First-principles data

crystal; space group; case; theory; slab thickness between the outermost non-H nuclei [Å]; shortest distance between non-H atoms [Å]
trigonal ordered Si₀.₅Ge₀.₅; P3̄m1, no. 164; (112̄0) surface, 7.9 Å film, hydrogen-capped; PBE; 6.000; 2.364